Computed values

a (010)-oriented monoclinic Na<sub>4</sub>GaI<sub>5</sub> surface (C2/m) (9.1 Å film) was studied in HSE06 hybrid DFT, where its specific surface energy equals 0.17 J/m^2.
Within WC, a (111)-oriented cubic Zr<sub>3</sub>Sn surface (Pm-3m) (15.3 Å film) (remark: doubtful: it includes the strain energy of another functional's geometry) is found to have a specific surface energy of 1.51 J/m^2.
a (010)-oriented monoclinic Ca<sub>2</sub>AlGeAs surface (P2<sub>1</sub>/m) (8.5 Å film) was studied in r2SCAN+rVV10, where its specific surface energy equals 1.01 J/m^2.
a (100)-oriented monoclinic YAgS<sub>2</sub> surface (C2) (10.0 Å film) was studied in r2SCAN+D3(BJ)-ATM, where its specific surface energy equals 0.74 J/m^2.
Within LDA+U, the (111) surface of CmO2 (Fm-3m) (9.3 Å film) is found to have a specific surface energy of 0.94 J/m^2.
Within TM, a (101)-oriented tetragonal BaGaSbF surface (P4/nmm) (8.3 Å film) (remark: doubtful: it includes the strain energy of another functional's geometry) is found to have a specific surface energy of 0.45 J/m^2.
Within SevenNet-l3i5+D3(BJ) (machine-learned potential), a (010)-oriented monoclinic DyNbO<sub>4</sub> surface (C2/c) (5.5 Å film) is found to have a specific surface energy of 1.35 J/m^2.
The (10-10) surface of MnSe (P63mc) (14.3 Å film) was studied in HSE06 hybrid DFT (remark: not the ground state), where its specific surface energy equals 0.41 J/m^2.
Within PBEsol+D3, a (11-20)-oriented trigonal Cd<sub>2</sub>ZnSe<sub>3</sub> surface (P3m1) (10.5 Å film) (remark: doubtful: it includes the strain energy of another functional's geometry) is found to have a specific surface energy of 0.48 J/m^2.
a (110)-oriented tetragonal Sr<sub>2</sub>CaMg<sub>3</sub> surface (P4/mmm) (11.5 Å film) was studied in r2SCAN meta-GGA, where its specific surface energy equals 0.54 J/m^2.
Within r2SCAN meta-GGA, the (001) surface of BaSnO3 (C2/c) (11.0 Å film) is found to have a specific surface energy of 0.80 J/m^2.
Within HSE06 hybrid DFT, a (100)-oriented tetragonal NbSiSb surface (P4/nmm) (3.6 Å film) (remark: doubtful: it includes the strain energy of another functional's geometry) is found to have a specific surface energy of 1.78 J/m^2.
Within HSE06 hybrid DFT, the (100) surface of Be4B (P4/nmm) (8.3 Å film) (remark: doubtful: it includes the strain energy of another functional's geometry) is found to have a specific surface energy of 2.20 J/m^2.
a (110)-oriented orthorhombic Ni<sub>3</sub>Sn<sub>2</sub>Sb surface (Cmcm) (5.9 Å film) was studied in r2SCAN+rVV10, where its specific surface energy equals 1.50 J/m^2.
a (10-10)-oriented hexagonal HfPo surface (P6<sub>3</sub>/mmc) (6.4 Å film) was studied in r2SCAN meta-GGA, where its specific surface energy equals -0.01 J/m^2.
Within r2SCAN meta-GGA, a (001)-oriented monoclinic ordered In<sub>0.5</sub>Al<sub>0.5</sub>Se surface (C2/c) (12.3 Å film) is found to have a specific surface energy of 0.46 J/m^2.
Within DFT (PBEsol), a (110)-oriented tetragonal Ir<sub>2</sub>ZnGa surface (P4/mmm) (10.6 Å film) is found to have a specific surface energy of 2.05 J/m^2.
The (11-20) surface of FeNiGe (P63/mmc) (8.0 Å film) was studied in optB88-vdW (remark: not the ground state; doubtful: it includes the strain energy of another functional's geometry), where its specific surface energy equals 1.46 J/m^2.
Within DFT-LDA, a (10-11)-oriented rhombohedral Mo<sub>6</sub>Ni<sub>7</sub> surface (R-3m) (4.0 Å film) (remark: doubtful: it includes the strain energy of another functional's geometry) is found to have a specific surface energy of 3.36 J/m^2.
Within r2SCAN+SOC, a (100)-oriented tetragonal RuRh<sub>2</sub>Pt surface (I-4m2) (7.6 Å film) is found to have a specific surface energy of 2.71 J/m^2.
Within DFT-LDA, a (110)-oriented tetragonal Ag<sub>3</sub>CuAl<sub>2</sub> surface (P4mm) (6.4 Å film) (remark: doubtful: it includes the strain energy of another functional's geometry) is found to have a specific surface energy of 1.26 J/m^2.
a (0001)-oriented rhombohedral La<sub>3</sub>Y<sub>2</sub> surface (R-3m) (14.6 Å film) was studied in PET-OMAD-S (machine-learned potential), where its specific surface energy equals 0.60 J/m^2.
a (100)-oriented tetragonal MgZn<sub>2</sub>Te<sub>3</sub> surface (I-4m2) (4.4 Å film) was studied in WC (remark: doubtful: it includes the strain energy of another functional's geometry), where its specific surface energy equals 0.28 J/m^2.
a (100)-oriented tetragonal MgAc<sub>2</sub>O<sub>4</sub> surface (I4/mmm) (7.9 Å film) was studied in DFT (PBEsol), where its specific surface energy equals 1.01 J/m^2.
Within r2SCAN meta-GGA, a (100)-oriented monoclinic Ag<sub>2</sub>Cu<sub>7</sub> surface (C2/m) (10.4 Å film) is found to have a specific surface energy of 1.43 J/m^2.
a (110)-oriented monoclinic La<sub>3</sub>CuO<sub>6</sub> surface (P2/m) (9.5 Å film) was studied in r2SCAN meta-GGA, where its specific surface energy equals 0.80 J/m^2.
a (010)-oriented orthorhombic ErPt surface (Pnma) (4.4 Å film) was studied in PET-OMat-S (machine-learned potential), where its specific surface energy equals 1.25 J/m^2.
a (100)-oriented tetragonal MgRh<sub>2</sub>Zn<sub>2</sub> surface (P4/mbm) (6.9 Å film) was studied in DFT-LDA (remark: doubtful: it includes the strain energy of another functional's geometry), where its specific surface energy equals 1.91 J/m^2.
The (100) surface of LaPd5Ag2 (I4/mmm) (10.4 Å film) was studied in DFT (PBEsol), where its specific surface energy equals 1.43 J/m^2.
Within DFT (PBEsol), a (100)-oriented tetragonal LaPdGeN surface (P4/nmm) (7.9 Å film) is found to have a specific surface energy of 1.14 J/m^2.
Within mBEEF, a (111)-oriented cubic Ca<sub>6</sub>Mg<sub>2</sub>O surface (Fm-3m) (17.5 Å film) (remark: doubtful: it includes the strain energy of another functional's geometry) is found to have a specific surface energy of 0.64 J/m^2.
The (11-20) surface of CuInS2 (R3m) (9.7 Å film) was studied in r2SCAN meta-GGA, where its specific surface energy equals 0.43 J/m^2.